Calculations on Zr2SnS3Se3 in P3m1 with r²SCAN (remark: doubtful: it includes the strain energy of another functional's geometry) yield a formation energy per atom of -1.26 eV per atom.
Calculations on tetragonal AlNaS2 in #122 with PBEsol yield a formation energy per atom of -1.22 eV per atom.